Computed values

We ran DFT-r2SCAN on tetragonal ZnLi₂Cl₄ (I-42m) and found that its enthalpy of formation is -1.77 eV per atom.